Relaxed structures from a DFT study of Ti on Se's site in free-standing monolayer InSe

They can include metastable forms and reference structures, such as a clean host or a free molecule. Learned potentials proposed many of the starting structures, and made any amorphous part.

A slab (In72Se71Ti, charge +2, net moment 4 μB), relaxed in r2SCAN+rVV10:
144
Lattice="24.0428 0 0 -12.0214 20.8217 0 0 0 21" pbc="T T F"
Se -0.015 2.322 7.636
Se 4.076 2.293 7.674
Se 2.021 5.912 7.675
Se -9.966 19.615 7.674
Se 9.915 19.585 7.675
Se 6.04 5.805 7.829
Se -0.01 9.306 7.817
Se 4.014 9.299 7.835
Se 7.978 16.165 7.835
Se 12.017 16.158 7.828
Se -5.979 19.646 7.804
Se 5.96 19.647 7.817
Se 8.041 2.318 7.867
Se 12.033 2.321 7.902
Se 16.037 2.313 7.896
Se 10.04 5.785 7.887
Se 14.041 5.778 7.916
Se 18.038 5.78 7.902
Se -4.003 9.246 7.896
Se 12.037 9.244 7.9
Se 16.041 9.242 7.916
Se 8.027 9.257 7.871
Se -6.012 12.71 7.902
Se -2.016 12.732 7.878
Se 1.992 12.748 7.856
Se 6.004 12.727 7.852
Se 10.02 12.711 7.871
Se 14.035 12.703 7.887
Se -8.005 16.168 7.867
Se -4.007 16.188 7.865
Se -0.015 16.203 7.87
Se 3.98 16.192 7.856
Se -1.998 19.667 7.865
Se 1.99 19.671 7.878
Se 20.067 2.307 8.007
Se -1.982 5.759 8.006
In 2.041 3.529 8.73
In 11.989 20.759 8.73
In 6.008 3.478 9.04
In 14.016 17.349 9.04
In -8.002 20.814 8.979
In 0.072 7.024 9.094
In 4.026 6.979 9.059
In 8.042 6.953 9.144
In 2 10.44 9.118
In 6.023 10.426 9.135
In 12.024 13.85 9.144
In -0.009 13.893 9.148
In 4.002 13.883 9.136
In 8.007 13.862 9.135
In -6 17.347 9.123
In 5.982 17.339 9.118
In 9.994 17.315 9.059
In -2.01 17.355 9.15
In 1.988 17.353 9.148
In 7.978 20.717 9.094
In -3.999 20.814 9.123
In 12.016 0 9.163
In -1.899 3.41 9.152
In 10.036 3.482 9.171
In 14.033 3.467 9.191
In 18.002 3.485 9.188
In 12.036 6.939 9.184
In 16.032 6.938 9.197
In 20.008 6.959 9.188
In -6.004 10.404 9.191
In -2.001 10.428 9.155
In 10.029 10.404 9.161
In 14.034 10.398 9.184
In -4.011 13.885 9.163
In 16.027 13.858 9.171
In 3.993 20.81 9.155
In 1.969 3.711 11.5
In 11.794 20.731 11.5
In 6.011 3.542 11.839
In 4.038 6.989 11.85
In 9.991 17.299 11.85
In 13.962 17.314 11.839
In -8.004 20.815 11.763
In 7.994 0.004 11.908
In 12.004 0.002 11.949
In 0.043 7.013 11.874
In 8.039 6.953 11.933
In -2.005 10.422 11.942
In 1.995 10.435 11.907
In 6.019 10.425 11.92
In 10.027 10.405 11.949
In -4.018 13.894 11.949
In -0.014 13.894 11.935
In 4 13.885 11.922
In 8.006 13.866 11.92
In 12.022 13.853 11.933
In 5.985 17.346 11.908
In -6.025 17.366 11.908
In -2.025 17.363 11.938
In 1.985 17.356 11.935
In 7.972 20.748 11.875
In 3.997 20.816 11.942
In 10.008 3.481 11.959
In 14.045 3.463 11.981
In 18.079 3.479 11.971
In 12.035 6.935 11.973
In 16.044 6.931 11.987
In 20.051 6.894 11.97
In -5.995 10.396 11.981
In 14.036 10.401 11.972
In 16.013 13.883 11.959
In -1.424 3.135 12.072
Se 20.246 2.289 13.001
Se -1.878 5.613 13.001
Se 3.753 2.323 13.057
Se 2.025 5.762 13.106
Se 10.047 19.655 13.106
Se -10.153 19.879 13.057
Se 7.917 2.329 13.176
Se 12.006 2.313 13.233
Se 16.081 2.299 13.236
Se 5.981 5.787 13.173
Se 10.008 5.786 13.239
Se -3.968 9.215 13.236
Se 0.009 9.26 13.213
Se 3.998 9.254 13.174
Se 8.005 9.254 13.214
Se 12.023 9.253 13.242
Se -6.019 12.737 13.233
Se -2.014 12.731 13.219
Se 1.996 12.73 13.201
Se 6.003 12.728 13.207
Se 10.012 12.731 13.214
Se 14.018 12.73 13.239
Se -4.046 16.222 13.214
Se -0.023 16.207 13.215
Se 3.998 16.197 13.201
Se 8.009 16.202 13.174
Se 12.003 16.218 13.173
Se -8.077 16.271 13.176
Se -6.087 19.708 13.162
Se -2.047 19.684 13.214
Se 1.992 19.669 13.219
Se 6.009 19.653 13.214
Se 14.037 5.775 13.256
Se 18.067 5.763 13.27
Se 16.042 9.247 13.256
Ti 1.194 1.623 13.364

A slab (In72Se71Ti, charge +2, net moment 4 μB), relaxed in r2SCAN+rVV10:
144
Lattice="24.0428 0 0 -12.0214 20.8217 0 0 0 21" pbc="T T F"
Se -9.838 19.569 7.531
Se 9.842 19.568 7.527
Se 0.003 2.392 7.601
Se 12.023 16.17 7.831
Se -5.948 19.647 7.823
Se 5.953 19.647 7.825
Se 4.037 2.327 7.851
Se 8.029 2.32 7.894
Se 12.023 2.318 7.916
Se 16.015 2.319 7.893
Se 20.012 2.325 7.874
Se 6.033 5.793 7.893
Se 10.025 5.79 7.921
Se 14.021 5.789 7.922
Se 18.014 5.794 7.898
Se -4.002 9.25 7.919
Se 4.006 9.25 7.916
Se 0.002 9.272 7.874
Se 8.015 9.257 7.926
Se 12.023 9.255 7.925
Se 16.032 9.258 7.926
Se -6.002 12.709 7.911
Se -1.999 12.713 7.908
Se 2.003 12.714 7.908
Se 6.006 12.71 7.911
Se 10.016 12.716 7.898
Se 14.031 12.716 7.898
Se -7.98 16.161 7.87
Se -3.98 16.173 7.874
Se 0.002 16.184 7.898
Se 3.984 16.174 7.875
Se 7.985 16.162 7.873
Se -1.987 19.661 7.893
Se 1.993 19.661 7.895
Se -2.002 5.769 7.991
Se 2.01 5.771 7.97
In 12.023 20.726 8.302
In -10.001 17.366 9.013
In 10.007 17.369 9.014
In -7.977 20.789 9.016
In 7.984 20.777 9.023
In 1.981 3.393 9.076
In 22.076 3.388 9.086
In -5.97 17.343 9.125
In 5.973 17.343 9.127
In 8.041 0.001 9.158
In 12.023 0.001 9.185
In 16.007 0.002 9.16
In 6.045 3.487 9.161
In 10.027 3.478 9.194
In 14.018 3.477 9.195
In 17.994 3.488 9.165
In 4.053 6.949 9.187
In 8.031 6.947 9.198
In 12.023 6.945 9.206
In 16.013 6.949 9.2
In 0.012 7.004 9.181
In 19.992 6.952 9.192
In -6.006 10.407 9.204
In -1.994 10.411 9.191
In 2.001 10.411 9.189
In 6.01 10.406 9.203
In 10.021 10.408 9.198
In 14.025 10.409 9.199
In -3.997 13.875 9.18
In 0.002 13.877 9.184
In 4.002 13.875 9.18
In 8.01 13.855 9.178
In 12.023 13.858 9.157
In 16.037 13.856 9.177
In -1.994 17.346 9.171
In 1.998 17.346 9.171
In 12.016 20.452 11.057
In 4.055 0.038 11.808
In 19.996 0.031 11.814
In 10.061 17.367 11.829
In 13.987 17.362 11.826
In 8.02 0.011 11.945
In 16.027 0.011 11.947
In -1.697 3.221 11.932
In 1.725 3.238 11.911
In 6.011 3.504 11.948
In 12.023 13.868 11.945
In -5.991 17.367 11.906
In 5.994 17.367 11.908
In 12.023 0.002 11.971
In 10.015 3.477 11.983
In 14.028 3.476 11.984
In 18.026 3.505 11.95
In 4.028 6.907 11.969
In 8.026 6.95 11.988
In 12.022 6.947 11.993
In 20.017 6.908 11.974
In 0.008 6.963 11.956
In 16.017 6.952 11.989
In -6.003 10.408 11.994
In -1.995 10.402 11.98
In 1.999 10.402 11.978
In 6.006 10.408 11.993
In 10.019 10.418 11.987
In 14.026 10.419 11.987
In -8.022 13.893 11.963
In -4.004 13.885 11.966
In 0.002 13.879 11.971
In 4.008 13.885 11.966
In 8.026 13.893 11.963
In -2.002 17.353 11.958
In 2.006 17.352 11.959
Se -10.189 19.907 12.989
Se 10.198 19.91 13.004
Se 3.913 2.305 13.112
Se 20.13 2.309 13.099
Se -1.956 5.613 13.066
Se 1.965 5.615 13.08
Se 7.981 2.312 13.236
Se 16.06 2.312 13.24
Se -6.019 12.748 13.247
Se -2.006 12.72 13.246
Se 2.01 12.72 13.246
Se 6.023 12.747 13.246
Se -4.029 16.212 13.228
Se 0.002 16.199 13.238
Se 4.032 16.211 13.23
Se -8.069 16.29 13.157
Se 8.074 16.291 13.156
Se 12.024 16.258 13.163
Se -6.065 19.687 13.175
Se -2.018 19.669 13.235
Se 2.022 19.669 13.235
Se 6.068 19.686 13.18
Se 12.021 2.313 13.252
Se 6.014 5.774 13.267
Se 10.017 5.784 13.267
Se 14.027 5.784 13.268
Se 18.03 5.776 13.268
Se -3.987 9.219 13.254
Se 0.002 9.233 13.273
Se 3.991 9.217 13.251
Se 8.015 9.262 13.265
Se 12.023 9.267 13.265
Se 16.03 9.264 13.267
Se 10.027 12.756 13.251
Se 14.019 12.756 13.25
Ti 0.015 1.039 13.473

A slab (In72Se71Ti, charge +2, net moment 6 μB), relaxed in r2SCAN+rVV10:
144
Lattice="24.0428 0 0 -12.0214 20.8217 0 0 0 21" pbc="T T F"
Se 4.091 2.28 7.647
Se -9.947 19.609 7.647
Se -0.003 2.316 7.72
Se 2.015 5.915 7.655
Se 9.91 19.59 7.656
Se 6.032 5.792 7.818
Se -0.002 9.281 7.843
Se 4.018 9.295 7.809
Se 8.026 9.257 7.847
Se 1.998 12.743 7.835
Se 6.007 12.726 7.829
Se 10.022 12.713 7.847
Se -0.014 16.203 7.844
Se 3.988 16.19 7.836
Se 7.984 16.164 7.809
Se 12.025 16.172 7.817
Se -5.991 19.654 7.809
Se 5.985 19.653 7.844
Se 8.036 2.318 7.853
Se 12.034 2.324 7.922
Se 16.064 2.324 7.946
Se 10.04 5.791 7.867
Se 14.047 5.789 7.909
Se 18.047 5.775 7.893
Se -3.998 9.218 7.947
Se 12.036 9.246 7.872
Se 16.035 9.232 7.909
Se -6.014 12.709 7.924
Se -2.008 12.728 7.906
Se 14.03 12.702 7.866
Se -8.007 16.174 7.853
Se -4.007 16.198 7.854
Se -2.006 19.664 7.852
Se 1.998 19.667 7.905
Se 20.117 2.326 8.074
Se -1.974 5.707 8.074
In 2.089 3.538 8.755
In 12.005 20.714 8.756
In 3.997 0.006 8.998
In 5.993 3.467 9.049
In 4.015 6.972 9.044
In 9.995 17.328 9.045
In -10.024 17.369 9.049
In 8.027 6.95 9.12
In 0.087 6.986 9.123
In 2.021 10.436 9.106
In 6.021 10.423 9.11
In 10.026 10.406 9.133
In -4.01 13.905 9.149
In 0.019 13.902 9.135
In 4.011 13.879 9.115
In 8.009 13.866 9.11
In 12.02 13.865 9.121
In 1.995 17.326 9.135
In 5.998 17.324 9.106
In -6.01 17.357 9.115
In -2.005 17.353 9.137
In 8.018 20.723 9.123
In -4.011 20.819 9.115
In -0.022 20.813 9.15
In 10.011 3.493 9.153
In 14.037 3.486 9.181
In 18.046 3.502 9.224
In 12.029 6.948 9.164
In 16.05 6.927 9.196
In 20.015 6.911 9.224
In -1.983 10.412 9.157
In 14.023 10.401 9.164
In 18.024 10.392 9.181
In 16.004 13.876 9.153
In 4.015 20.804 9.157
In -1.842 3.377 9.3
In 2.006 3.654 11.519
In 11.862 20.729 11.519
In 3.986 0.012 11.79
In 5.955 3.514 11.849
In 4.023 6.985 11.836
In 9.987 17.315 11.836
In 13.959 17.379 11.849
In 7.981 0.009 11.898
In 9.972 3.492 11.94
In 0.05 6.973 11.905
In 8.021 6.95 11.907
In 2.017 10.436 11.895
In 6.018 10.423 11.896
In 10.022 10.408 11.922
In -4.019 13.917 11.939
In 0.015 13.905 11.921
In 4.009 13.88 11.902
In 8.007 13.868 11.896
In 12.016 13.871 11.907
In 15.985 13.911 11.94
In 1.99 17.328 11.921
In 5.996 17.327 11.896
In -6.035 17.377 11.898
In -2.02 17.362 11.923
In -0.037 20.814 11.939
In 8.01 20.762 11.906
In 14.031 3.482 11.975
In 18.097 3.494 12.004
In 12.022 6.947 11.952
In 16.053 6.926 11.985
In 20.047 6.872 12.004
In -1.987 10.411 11.95
In 14.02 10.407 11.952
In 18.024 10.399 11.975
In 4.014 20.808 11.951
In -1.409 3.127 12.293
Se 3.822 2.317 13.106
Se 20.18 2.28 13.084
Se -1.902 5.676 13.084
Se 2.051 5.758 13.109
Se 5.98 5.79 13.147
Se 12.001 16.218 13.148
Se 10.063 19.636 13.109
Se -6.079 19.705 13.15
Se -10.113 19.825 13.105
Se 7.917 2.331 13.162
Se 11.988 2.317 13.186
Se 16.056 2.304 13.206
Se 10.002 5.795 13.215
Se 14.024 5.79 13.242
Se -3.985 9.235 13.205
Se 0.03 9.265 13.195
Se 4.011 9.259 13.162
Se 8.006 9.255 13.184
Se 12.014 9.258 13.224
Se 16.022 9.251 13.241
Se -2.005 12.744 13.175
Se 2.007 12.733 13.19
Se 6.008 12.725 13.183
Se 10.013 12.731 13.185
Se 14.007 12.732 13.215
Se -6.03 12.751 13.184
Se -4.043 16.232 13.2
Se -0.023 16.208 13.212
Se 4.001 16.187 13.19
Se 8.012 16.188 13.162
Se -8.078 16.271 13.162
Se 6.015 19.633 13.195
Se -2.053 19.678 13.201
Se 1.985 19.656 13.176
Se 18.044 5.777 13.313
Ti 1.117 1.669 13.353

A slab (In72Se71Ti, net moment 2 μB), relaxed in r2SCAN+rVV10:
144
Lattice="24.0428 0 0 -12.0214 20.8217 0 0 0 21" pbc="T T F"
Se 2 5.899 7.645
Se 9.913 19.609 7.641
Se 0.016 2.303 7.651
Se 4.03 2.321 7.678
Se -10.01 19.637 7.673
Se 8.025 2.329 7.836
Se 6.029 5.8 7.794
Se 10.044 5.786 7.844
Se -0.018 9.284 7.799
Se 4.009 9.303 7.775
Se 8.029 9.257 7.814
Se -2.027 12.734 7.832
Se 1.98 12.749 7.809
Se 5.995 12.732 7.788
Se 10.022 12.71 7.814
Se 14.036 12.7 7.845
Se -8.021 16.175 7.837
Se -4.024 16.198 7.831
Se -0.027 16.211 7.828
Se 3.975 16.203 7.81
Se 7.972 16.165 7.774
Se 12.017 16.17 7.795
Se -6.013 19.665 7.789
Se -2.015 19.678 7.83
Se 1.984 19.681 7.833
Se 5.978 19.666 7.802
Se 12.038 2.33 7.867
Se 16.071 2.323 7.876
Se 20.127 2.326 7.907
Se -1.968 5.699 7.906
Se 14.06 5.776 7.879
Se 18.072 5.76 7.88
Se -3.996 9.213 7.875
Se 12.047 9.239 7.853
Se 16.052 9.227 7.879
Se -6.016 12.701 7.868
In 2.004 3.549 8.868
In 11.954 20.776 8.859
In 3.964 0.023 8.97
In 5.968 3.47 9.023
In 3.986 6.969 9.004
In -10.038 17.388 9.023
In 9.98 17.355 9.002
In 7.996 0.005 9.09
In 12.01 0.006 9.119
In 10.027 3.481 9.129
In 8.028 6.947 9.092
In 12.049 6.929 9.136
In 0.026 6.96 9.067
In -2.004 10.419 9.112
In 1.991 10.427 9.068
In 6.014 10.426 9.068
In 10.032 10.402 9.101
In 14.047 10.392 9.136
In -4.018 13.888 9.119
In -0.021 13.894 9.098
In 3.995 13.888 9.078
In 8.002 13.869 9.068
In 12.022 13.865 9.092
In 16.024 13.867 9.13
In -6.025 17.365 9.091
In -2.025 17.364 9.107
In 1.983 17.363 9.098
In 5.992 17.353 9.07
In 4.001 20.817 9.114
In 8.013 20.791 9.069
In 18.103 3.447 9.161
In 14.061 3.461 9.15
In -3.952 6.891 9.16
In 16.077 6.912 9.159
In -5.986 10.384 9.15
In -1.85 3.383 9.263
In 23.672 0.115 11.625
In 1.719 3.739 11.635
In 3.963 0.022 11.758
In 5.922 3.534 11.818
In 4.018 7.015 11.788
In 9.959 17.303 11.785
In 13.927 17.398 11.818
In 7.964 0.021 11.873
In 11.993 0.009 11.902
In 16.015 -0.002 11.898
In 18.188 3.433 11.945
In 9.988 3.479 11.915
In 14.069 3.457 11.937
In -3.898 6.825 11.945
In 8.027 6.948 11.876
In 12.049 6.926 11.921
In 16.093 6.903 11.945
In 0.01 6.984 11.861
In -5.978 10.38 11.937
In -2.01 10.425 11.896
In 1.995 10.433 11.855
In 6.021 10.436 11.851
In 10.033 10.402 11.887
In 14.052 10.394 11.922
In -4.03 13.902 11.902
In -0.026 13.899 11.883
In 3.994 13.889 11.863
In 7.999 13.86 11.851
In 12.023 13.866 11.876
In 16.005 13.902 11.916
In 5.989 17.348 11.857
In -6.053 17.384 11.874
In -2.044 17.375 11.894
In 1.975 17.366 11.884
In 7.985 20.794 11.864
In -1.317 3.075 12.058
Se 3.759 2.337 13.058
Se 7.899 2.348 13.129
Se 20.266 2.27 13.106
Se -1.849 5.612 13.104
Se 5.976 5.811 13.113
Se 2.065 5.896 13.113
Se 4.019 9.293 13.117
Se 8.009 9.261 13.146
Se 1.989 12.742 13.141
Se 5.998 12.732 13.143
Se 10.009 12.725 13.145
Se 3.985 16.2 13.141
Se 7.987 16.164 13.118
Se 11.981 16.212 13.112
Se -8.101 16.277 13.13
Se 9.959 19.556 13.108
Se -6.098 19.716 13.125
Se -10.16 19.866 13.066
Se 12.006 2.322 13.179
Se 16.101 2.302 13.182
Se 18.099 5.745 13.228
Se 10.012 5.793 13.182
Se 14.053 5.774 13.205
Se -3.961 9.197 13.181
Se 12.029 9.25 13.182
Se 16.051 9.235 13.206
Se 0.005 9.285 13.156
Se -6.026 12.734 13.179
Se -2.025 12.746 13.171
Se 14.014 12.725 13.184
Se -4.061 16.229 13.167
Se -0.036 16.216 13.159
Se 5.989 19.646 13.158
Se -2.06 19.695 13.166
Se 1.975 19.673 13.172
Ti 1.213 1.609 13.359

A slab (In72Se71Ti, net moment 2 μB), relaxed in r2SCAN+rVV10:
144
Lattice="24.0428 0 0 -12.0214 20.8217 0 0 0 21" pbc="T T F"
Se 9.809 19.548 7.466
Se -9.818 19.56 7.486
Se 0.028 2.375 7.598
Se 12.019 16.185 7.836
Se 8.007 2.332 7.92
Se 12.025 2.325 7.936
Se 16.041 2.328 7.92
Se 20.076 2.334 7.903
Se 3.968 2.359 7.904
Se 6.006 5.789 7.923
Se 10.019 5.791 7.938
Se 14.033 5.789 7.94
Se 18.045 5.782 7.926
Se -3.993 9.227 7.944
Se 0.002 9.239 7.918
Se 3.993 9.226 7.941
Se 8.009 9.25 7.935
Se 16.04 9.247 7.939
Se 12.025 9.251 7.931
Se -5.999 12.702 7.921
Se -2 12.708 7.922
Se 1.997 12.707 7.924
Se 5.996 12.7 7.915
Se 10.013 12.712 7.893
Se 14.033 12.713 7.897
Se -7.984 16.159 7.868
Se -3.987 16.181 7.884
Se -0.003 16.188 7.913
Se 3.98 16.179 7.883
Se 7.978 16.155 7.87
Se -5.971 19.667 7.852
Se -1.996 19.671 7.907
Se 1.994 19.669 7.907
Se 5.976 19.666 7.871
Se -1.98 5.746 7.953
Se 1.988 5.718 7.989
In 12.014 20.674 8.337
In -10.001 17.41 9.017
In 9.996 17.409 9.015
In -8.036 20.815 9.034
In 12.021 13.878 9.143
In 5.984 17.347 9.133
In -5.991 17.356 9.129
In 8.056 20.793 9.05
In 8.019 0.01 9.172
In 12.02 0.003 9.195
In 16.019 0.009 9.175
In -1.877 3.388 9.185
In 5.983 3.473 9.189
In 10.012 3.475 9.207
In 14.038 3.473 9.209
In 18.067 3.465 9.189
In -3.979 6.905 9.217
In 0.004 6.936 9.228
In 3.988 6.905 9.218
In 8.003 6.935 9.21
In 12.025 6.94 9.213
In 16.048 6.932 9.212
In -5.99 10.394 9.212
In -1.988 10.394 9.207
In 1.991 10.393 9.208
In 5.992 10.392 9.207
In 10.016 10.409 9.196
In 14.033 10.409 9.198
In -8.005 13.867 9.176
In -3.999 13.878 9.184
In -0.002 13.874 9.194
In 3.998 13.875 9.183
In 8.004 13.859 9.171
In -2.004 17.354 9.179
In 1.999 17.352 9.179
In 1.896 3.368 9.273
In 23.883 0.181 11.032
In 3.97 0.066 11.837
In -10.093 17.477 11.82
In 10.073 17.459 11.826
In 20.066 0.023 11.866
In 12.023 13.894 11.926
In -6.021 17.385 11.909
In 6.005 17.37 11.912
In 7.992 0.023 11.956
In 12.016 0.007 11.98
In 16.032 0.019 11.957
In -1.547 3.169 12.006
In 5.945 3.495 11.974
In 10.002 3.476 11.994
In 14.05 3.474 11.995
In 18.109 3.481 11.975
In -3.946 6.866 11.999
In -0.001 6.921 12.008
In 3.973 6.89 11.998
In 8.003 6.942 11.997
In 12.027 6.945 11.997
In 16.055 6.936 11.999
In -5.991 10.406 11.998
In -1.992 10.4 11.993
In 1.992 10.397 11.995
In 5.997 10.41 11.993
In 10.018 10.424 11.982
In 14.034 10.423 11.984
In -8.033 13.924 11.958
In -4.012 13.896 11.969
In -0.004 13.883 11.979
In 4.006 13.891 11.968
In 8.029 13.912 11.952
In -2.018 17.364 11.965
In 2.006 17.361 11.966
In 1.555 3.232 12.133
Se -10.227 19.91 13.004
Se 20.182 2.301 13.149
Se -8.101 16.31 13.137
Se 8.085 16.291 13.137
Se 12.019 16.265 13.128
Se 10.146 19.825 13.133
Se 3.894 2.315 13.172
Se 7.969 2.325 13.242
Se 16.082 2.32 13.245
Se -1.951 5.622 13.193
Se 1.976 5.689 13.222
Se 2.007 12.732 13.25
Se -6.031 12.756 13.239
Se 6.027 12.756 13.238
Se 10.03 12.761 13.234
Se 14.014 12.761 13.236
Se -4.044 16.224 13.227
Se -0.007 16.21 13.239
Se 4.028 16.215 13.231
Se -6.09 19.703 13.166
Se -2.03 19.679 13.239
Se 2.014 19.676 13.242
Se 6.059 19.688 13.172
Se 12.025 2.32 13.255
Se 6.004 5.784 13.281
Se 10.017 5.791 13.268
Se 14.037 5.789 13.269
Se 18.056 5.771 13.277
Se -3.988 9.217 13.255
Se -0.003 9.247 13.287
Se 3.998 9.234 13.26
Se 8.017 9.268 13.261
Se 12.025 9.272 13.258
Se 16.033 9.261 13.264
Se -2.016 12.734 13.251
Ti -0.056 0.94 13.534

A slab (In72Se71Ti), relaxed in r2SCAN+rVV10:
144
Lattice="24.0428 0 0 -12.0214 20.8217 0 0 0 21" pbc="T T F"
Se -9.835 19.592 7.527
Se 9.84 19.594 7.53
Se 0.001 2.515 7.571
Se 3.993 2.349 7.9
Se 8.031 2.318 7.902
Se 12.023 2.314 7.923
Se 16.015 2.319 7.903
Se 20.053 2.349 7.902
Se 6.019 5.8 7.914
Se 10.022 5.802 7.939
Se 14.024 5.802 7.94
Se 18.027 5.8 7.916
Se 0.001 9.226 7.931
Se 2.003 12.694 7.949
Se 10.022 12.743 7.945
Se 14.024 12.743 7.946
Se -8.002 16.189 7.939
Se -3.987 16.17 7.914
Se 0.001 16.171 7.937
Se 3.989 16.17 7.912
Se 8.006 16.19 7.938
Se 12.023 16.222 7.922
Se -5.973 19.661 7.895
Se -1.993 19.653 7.925
Se 1.996 19.654 7.925
Se 5.976 19.661 7.894
Se -2.002 5.73 7.969
Se 2.005 5.731 7.967
Se -4.005 9.23 7.966
Se 4.007 9.23 7.964
Se 8.018 9.271 7.958
Se 12.023 9.277 7.956
Se 16.028 9.271 7.96
Se -6.011 12.716 7.96
Se -2.001 12.694 7.95
Se 6.013 12.716 7.957
In 0.003 0.015 8.259
In 3.99 0.009 9.068
In 20.056 0.009 9.07
In -10.005 17.463 9.086
In 10.008 17.463 9.086
In 8.032 0.014 9.187
In 12.023 0.002 9.201
In 16.014 0.014 9.186
In 6.014 3.476 9.165
In 10.021 3.478 9.196
In 14.024 3.478 9.196
In 18.031 3.477 9.166
In 0.002 6.908 9.216
In 3.993 6.898 9.222
In 8.008 6.944 9.214
In 16.038 6.944 9.216
In 20.052 6.898 9.224
In 12.023 6.954 9.22
In -5.995 10.398 9.24
In -1.987 10.375 9.228
In 1.99 10.375 9.226
In 5.998 10.398 9.238
In 10.018 10.427 9.23
In 14.028 10.427 9.232
In -8.009 13.881 9.226
In -3.993 13.868 9.218
In 0.001 13.857 9.219
In 3.996 13.868 9.215
In 8.011 13.881 9.223
In 12.022 13.902 9.209
In -1.998 17.34 9.203
In 2.001 17.34 9.201
In -5.974 17.353 9.175
In 5.977 17.353 9.173
In -1.926 3.396 9.286
In 1.929 3.397 9.284
In 0.004 0.392 10.953
In 4.023 0.044 11.882
In 20.023 0.043 11.883
In 6.038 3.489 11.944
In 18.008 3.489 11.946
In 5.989 17.361 11.95
In -10.064 17.52 11.899
In 10.067 17.521 11.9
In 8.023 0.018 11.971
In 12.023 0.001 11.987
In 16.023 0.018 11.971
In 10.027 3.478 11.981
In 14.019 3.478 11.982
In 0.001 6.822 11.993
In 3.959 6.816 12.003
In 20.087 6.816 12.005
In 8.008 6.95 12.001
In 16.038 6.95 12.003
In 12.023 6.96 12.004
In -1.983 10.346 12.014
In 1.985 10.346 12.012
In -5.987 10.39 12.027
In 5.989 10.39 12.024
In 10.017 10.443 12.017
In 14.028 10.443 12.018
In 0.001 13.847 12.004
In -8.027 13.924 12.007
In -3.996 13.865 12.003
In 3.998 13.865 12
In 8.029 13.924 12.005
In 12.023 13.932 11.992
In -2.003 17.339 11.989
In 2.006 17.339 11.988
In -5.986 17.361 11.952
In -1.658 3.008 12.155
In 1.661 3.008 12.153
Se 4.064 2.295 13.186
Se 19.981 2.294 13.187
Se -1.96 5.539 13.184
Se 1.963 5.539 13.183
Se -8.084 16.318 13.187
Se 8.086 16.317 13.186
Se 12.023 16.324 13.189
Se -6.042 19.677 13.201
Se 6.044 19.676 13.2
Se -10.179 19.949 13.179
Se 10.181 19.949 13.181
Se 8.028 2.32 13.25
Se 12.023 2.314 13.261
Se 16.018 2.32 13.251
Se 6.024 5.765 13.277
Se 10.021 5.79 13.265
Se 14.025 5.79 13.266
Se 18.022 5.766 13.279
Se -3.988 9.173 13.268
Se 0.002 9.155 13.286
Se 3.991 9.172 13.266
Se 8.022 9.267 13.285
Se 12.022 9.279 13.284
Se 16.023 9.267 13.287
Se -6.023 12.742 13.274
Se -2.003 12.684 13.275
Se 2.006 12.683 13.273
Se 6.026 12.742 13.271
Se 10.033 12.779 13.285
Se 14.012 12.779 13.287
Se -4.017 16.191 13.266
Se 0.002 16.178 13.263
Se 4.02 16.19 13.264
Se -2.01 19.66 13.253
Se 2.013 19.659 13.253
Ti 0.001 0.891 13.473
